Computed values

[transition-state theory on r²SCAN+rVV10] amorphous Al2O3 with 7.2×10¹⁴ OH/cm², reaction Ru(tmm)(CO)3 → Ru(tmm)(CO)2* + CO (Ru(tmm)(CO)3 = tricarbonyl(trimethylenemethane)ruthenium) at a full inhibitor layer of butylphosphonic acid (bound by BuPO3H2 + OH* → PC4H10O3* + H2O; 5.4 per nm²), less one molecule per cell,, 1.11 nm² cell, gas at 10 Pa (remark: not checked against measurements; a structure isn't fully relaxed; from a constrained structure, not a true saddle; one patch of a glass that a learned potential made; other bonds change too; the reference layer relaxed to a lower form; the slab has a lower form; with estimated vibrations): log10 of the forward prefactor in s⁻¹ at 250 °C, with the adsorbed state as the initial state = 13.4, log k (base 10, k in s⁻¹) for the surface reaction from the adsorbed state at 250 °C = -47.6
[r²SCAN on r²SCAN+rVV10 geometries] pristine CoSi2(111) terminated by a complete Si–Co–Si triple layer, C atom (in C5MoO5; bonded to O and Mo; one of 5 alike) of reacted Mo(CO)6 (split into C5MoO5 (on Co and Si) and CO (on Co)), coverage 0.91 per nm² (remark: other products may be lower): ground-state q_Bader(C) = 0.83 e, QTAIM charge of C in the presence of the core hole, including the hole's charge = 0.22 e, increase in the adsorbate's Bader electron population with the core hole (an overestimate of the charge transfer) = 0.84, difference between the highest and lowest initial-state C 1s shifts of like atoms = 0.11 eV
[r²SCAN+rVV10] methylated amorphous SiO2 (a model of SiOCH), with 2.8 Si-CH3 and 1.4 OH per nm², reaction Hhfac → hfac* + H* (by O-H scission, opening one of the surface's Si-O bonds; Hhfac = hexafluoroacetylacetone (enol)), 1.45 nm² cell (remark: one patch of a glass that a learned potential made; the slab may have a lower form): H–O bond length of the newly formed bond in the product = 0.98 Å, O–Si bond length of the newly formed bond in the product = 1.69 Å
[r²SCAN+rVV10] amorphous SiO2 with one OH group to six Si (modelled as Si36O75H6), reaction Si-O + NH3 → Si-NH2 + H-O of one molecule with one Si-O bond, at one 1.61 Å bond picked as typical, with the attacked Si bonded to 4 O, and the leaving O to 2 Si at an angle of 134° to the bond, in the product (remark: the glass is a bond-switching model): Si···O separation of the attacked centre and the leaving atom = 3.76 Å, distance from the molecule-derived N to the attacked Si site = 1.67 Å, N(molecule)–H(transferred) distance = 3.09 Å, separation between the departing oxygen and the hydrogen being transferred = 0.97 Å
[rev-vdW-DF2] CHC adlayer on Al-terminated Al3Ta(110), 1.4 nm² cell (remark: not checked against measurements; the surface itself rearranges; may be far too high, as forms that rebuild the surface were set aside): E_f per adsorbate at 10.8 nm⁻² (average, referenced to CH4(g) and H2(g)) = 3.61 eV
[ωB97M-V//ωB97X-D3(BJ)] gas-phase dissociation PH2(tBu)⁺ → PH2 + tBu⁺ (remark: not checked against measurements): dissociation energy at 0 K = 0.81 eV
[B2GP-PLYP-D3(BJ)//ωB97X-D3(BJ)] gas-phase dissociative ionization e⁻ + Ir(PMe3) → Ir⁺ + PMe3 + 2 e⁻ (remark: not checked against measurements; a ground state's spin is unsure): thermodynamic threshold energy at 0 K = 11.83 eV
[RPBE + harmonic transition-state theory on rescaled r²SCAN geometries and vibrations] CuAl2 (copper dialuminide) [I4/mcm], boron interstitial migration, in the fastest direction, along [001], under 1 bar each of B2H6 and H2, as if the solution stayed dilute and no compound formed (remark: not checked against measurements): log₁₀[Φ/(atoms m⁻¹ s⁻¹)] at 100 °C = 11.2
[HSE06 + Boltzmann transport with a constant relaxation time] RuLaSi [P4/nmm], r2SCAN structure (remark: the same calculation in r2SCAN missed its lab check on Hall coefficients for a constant mean free path; a component's sign depends on the scattering that is assumed): ordinary Hall effect (OHE) coefficient in a weak a-axis magnetic field at 295 K (negative for electrons) = -0.595 ×10⁻¹⁰ m³/C, normal Hall coefficient at 295 K in a weak magnetic field parallel to c (negative for n-type conduction) = 2.55 ×10⁻¹⁰ m³/C, direction-averaged ordinary low-field Hall coefficient R_H at 295 K (negative for electrons) = 0.455 ×10⁻¹⁰ m³/C
[ωB97M-V/SMD//B3LYP-D4] the aqueous cleavage of the Si-N bond of Si(NH2)2F-NHSiH3 (a cluster model of silicon nitride) by acetic acid, 3 further explicit waters, etchant at 1 mol/L, associative path (remark: this method missed its lab check; the change with temperature is unreliable; probably overstates the barrier, as another protonated group would leave first; ωB97M-V's Si-N barriers are far below those from measured etch rates): free energy of activation ΔG_act (80 °C, max. rise from reactants or any prior minimum) = 45.6 kJ mol⁻¹, decadic logarithm of the Eyring–Polanyi rate per bond in s⁻¹ at 80 °C with etchant at 1 mol dm⁻³ = 6.1
[r²SCAN] Σ77 (645)[11-2] symmetric tilt grain boundary in CsCl-type IrAl: nearest-neighbor Al-Al distance (shortest) = 2.38 Å, shortest aluminum-iridium distance = 2.43 Å, nearest-neighbor Ir-Ir distance (shortest) = 2.57 Å
[r²SCAN+rVV10] vacancy-compensated Ga-doped Hf0.5Zr0.5O2 (monoclinic, P21/c) with 6.25% Ga on cation sites and 1.56% vacancies on O sites, clamped to the polar phase's (001) plane at 0% biaxial strain, in its own lowest orientation, one quasi-random Hf15Zr15Ga2O63 cell: ρ = 7.860 g cm⁻³, effective polar phonon frequency = 343 cm-1
[r²SCAN + Boltzmann transport with a constant mean free path] WP2 (tungsten diphosphide) [C2/m], r2SCAN structure, axes b < c < a (remark: this method missed its lab check; the bands' parts of the mean Hall coefficient nearly cancel, so unequal scattering could change even its sign; so anisotropic that a polycrystal's value can lie far from the mean): effective carrier density derived from the magnitude of the averaged Hall coefficient at 295 K = 1.75 ×10²² cm⁻³, μ_H/λ at 295 K (mean free path λ in nm) = 1.32 cm²/Vs
[r²SCAN+rVV10] supported Pt_2 cluster on bare TaC(100), lowest flat-lying form: minimum Pt-Pt interatomic distance in the cluster = 2.63 Å, shortest bond length to surface C = 1.96 Å, net atomic charge summed over the cluster, Bader method = -1.03 e, Hirshfeld-partitioned net spin moment on the supported cluster = 0.0 Bohr magnetons, cluster–substrate binding energy excluding the relaxation of the detached cluster (positive = bound) = 7.90 eV
[PBEsol on rescaled r²SCAN geometries] TaN (tantalum nitride) [P-62m], point defect O_i, under 1 bar of O2, if no compound forms (remark: not checked against measurements; beyond the dilute limit, so only a formal value): log10 of the oxygen solubility (atoms per host atom) at 100 °C = 23.8, log10 of the oxygen solubility (atoms per host atom) at 400 °C = 10.8, log10 of the oxygen solubility (atoms per host atom) at 800 °C = 4.8
[r²SCAN] amorphous oxide with a metal composition of In:Ga:Zn = 1:3:6, Zn atom (bonded to 4 O; 3.78 Å from the defect) at an O vacancy (charge 0; the missing O was bonded to 1 In, 1 Ga and 2 Zn; nearest metals Ga at 1.7 Å, Zn at 1.7 Å, Zn at 1.9 Å, In at 2.8 Å and Ga at 3.5 Å) (remark: not checked against measurements; a learned potential made the glass; with the core hole its sign may differ): initial-state Zn 1s core-level binding energy shift relative to the Zn average in the defect-free film = 0.13 eV, initial-state Zn 1s core-level shift (CLS) from the same atom's binding energy in the pristine structure = 0.03 eV